First-principles data

Formula & Symmetry & Method & Result \\
\hline
YMgZnIn & F-43m & r²SCAN & shear modulus μ 30.8 GPa; elastic modulus (E) 78.8 GPa; Poisson's ratio ν 0.28; ρ_calc 5.52 g/cc; bulk modulus 59.4 GPa; universal anisotropy index (5G_V/G_R + K_V/K_R − 6) 0.24 \\
cesium triiodide & Pnma, no. 62 & r²SCAN+rVV10 shifted to the HSE06 gap & zero-frequency electronic refractive index 2.27; high-frequency dielectric constant 5.14; index of refraction at 589 nm 2.57; optical birefringence (λ → ∞) 0.773; birefringence Δn at 589 nm 1.179; Abbe number 4.0 \\
CdRbSbBr6 & P312, no. 149 & r²SCAN+rVV10 & magnitude of the Br quadrupole coupling constant 149 MHz; highest nuclear quadrupole resonance frequency of bromine 83.0 MHz \\
AgKTe & P6_3/mmc, no. 194 & r²SCAN+rVV10 & electric field gradient (EFG) V_zz at tellurium nuclei -22.6 ×10²¹ V/m²; η_Q(Te) 0.00 \\
PuTlSbO6 & Cm, no. 8 & r²SCAN shifted to the HSE06 gap & zero-frequency electronic refractive index 2.10; high-frequency dielectric constant 4.42; index of refraction at 589 nm 2.25; optical birefringence (λ → ∞) 0.091; birefringence Δn at 589 nm 0.126; direct absorption onset at α = 1 μm⁻¹ 2.26 eV \\
SnNi2LaAs & P4/nmm, no. 129 & r²SCAN & reflectivity for light of wavelength 450 nm 44 %; reflectivity for light of wavelength 550 nm 46 %; reflectivity for light of wavelength 633 nm 51 %; reflectivity for light of wavelength 650 nm 51 % \\
GaSe2H & Pna2_1, no. 33 & HSE & theoretical lowest direct bandgap 2.79 eV; theoretical fundamental gap including spin–orbit effects 2.75 eV \\
Sn4PtIrSr2 & Amm2, no. 38 & r²SCAN & ρλ product along the least favorable axis 24.6 ×10⁻¹⁶ Ω m² \\
PrTeCl & P4/nmm, no. 129 & r²SCAN+rVV10 & B/G ratio 1.99; longitudinal elastic wave velocity (v_l) 4.24 km s⁻¹; shear wave velocity 2.33 km s⁻¹; average speed of sound 2.60 km s⁻¹; Debye temperature θ_D 256 K; glass limit of κ_lat 0.54 W/(m K) \\
K3U3VSe8 & R-3m & r²SCAN+rVV10 & spin polarisation of the current 100 % \\
ZnNi2Ge & P4/mmm, no. 123 & r²SCAN & mean Bader basin volume V_Bader of Ni 11.5 Å^3; mean Bader basin volume V_Bader of Zn 10.7 Å^3; mean Bader basin volume V_Bader of Ge 13.7 Å^3 \\
FeRu3Si2 & P4/mmm & r²SCAN & reflection dip wavelength λ_dip 400 nm; dip reflectivity R_dip 48 % \\
Zn2AuAg & P4/mmm, no. 123 & r²SCAN & plasma frequency ω_p 9.14 eV; Fermi velocity v_F (rms) 14.7 ×10⁵ m/s; electrical resistivity times electron MFP 8.81 ×10⁻¹⁶ Ω m²; plasma frequency along the direction where it is lowest 8.86 eV; ω_p,max 9.28 eV; resistivity × MFP along the best axis 8.48 ×10⁻¹⁶ Ω m² \\
LaCeCu2O2Se2 & P4mm & HSE & theoretical E_gap 2.63 eV \\
VIrTe4 & Pmn2_1, no. 31 & r²SCAN+rVV10 & unsigned on-site spin magnetic moment (V, w/ SOC) 1.43 Bohr magnetons \\
Cu2AsSe3 & Fdd2, no. 43 & r²SCAN & plasma frequency ω_p 1.65 eV; Fermi velocity v_F (rms) 1.94 ×10⁵ m/s; electrical resistivity times electron MFP 40.5 ×10⁻¹⁶ Ω m²; plasma frequency along the direction where it is lowest 1.10 eV; ω_p,max 2.07 eV; resistivity × MFP along the best axis 29.2 ×10⁻¹⁶ Ω m² \\
AuAgZr2 & Pmma, no. 51 & r²SCAN & mean atomic volume 19.9 Å³ per atom \\
delafossite AgInO2 & R-3m & r²SCAN & hole effective mass in the ab plane 1.2 m₀; m_h* along c 1.7 m₀ \\
Tl3AsSe4 & Pnma & r²SCAN+rVV10 shifted to the HSE06 gap & refractive index n along [100] at λ = 589 nm 3.57; refractive index n_b at 589 nm 3.45; refractive index at 589 nm for light polarized along c 3.55 \\
BiYO3 & Pnma, no. 62 & r²SCAN & shear modulus μ 57.6 GPa; elastic modulus (E) 149 GPa; Poisson's ratio ν 0.30; ρ_calc 7.63 g/cc; bulk modulus 122 GPa; universal anisotropy index (5G_V/G_R + K_V/K_R − 6) 0.13 \\
GaCu2LaCa2O7 & P1, no. 1 & r²SCAN+U & Ga 4s orbital occupancy per atom 0.5; occupied Ga 4s band center relative to the valence band maximum -6.25 eV; Ga 4p orbital occupancy per atom 0.8; occupied Ga 4p band center relative to the valence band maximum -3.97 eV; O 2p orbital occupancy per atom 5.1; occupied O 2p band center relative to the valence band maximum -2.84 eV \\
RuNiSrB2 & I-4m2, no. 119 & r²SCAN & interband part of Im ε(ω) at a photon energy of 0.5 eV 20; interband part of Im ε(ω) at a photon energy of 0.75 eV 44; interband part of Im ε(ω) at a photon energy of 1 eV 32; interband part of Im ε(ω) at a photon energy of 1.25 eV 19; interband part of Im ε(ω) at a photon energy of 1.5 eV 16; interband part of Im ε(ω) at a photon energy of 2 eV 15 \\
N2H7GaF4 & C2/m, no. 12 & r²SCAN+rVV10 & effective mass of electrons at an angle of 12° to the normal of the (100) plane 0.49 m₀; conduction-band effective mass normal to that direction 0.53 m₀ \\
TiAmSiO5 & Cc, no. 9 & r²SCAN+U & magnetic moment 0.00 Bohr magnetons per atom \\